Simulation summary

With DFT-r2SCAN, we obtain for intermetallic Y2ZrIr4Ga3 in P-4m2, #115 an Y 4d contribution to N(EF) in states per eV per Y atom of 0.50, a Zr 4d contribution to N(EF) in states per eV per Zr atom of 0.58, an Ir 5d contribution to N(EF) in states per eV per Ir atom of 0.31, a Ga 4s contribution to N(EF) in states per eV per Ga atom of 0.049 and a Ga 4p contribution to N(EF) in states per eV per Ga atom of 0.34.
With r2SCAN+rVV10, we obtain for Sn4AsTe2Se in P2/m, #10 a Sn 5s contribution to N(EF) in states per eV per Sn atom of 0.15, a Sn 5p contribution to N(EF) in states per eV per Sn atom of 0.16, an As 4s contribution to N(EF) in states per eV per As atom of 0.023, an As 4p contribution to N(EF) in states per eV per As atom of 0.47, a Te 5s contribution to N(EF) in states per eV per Te atom of 0.016 and a Te 5p contribution to N(EF) in states per eV per Te atom of 0.31.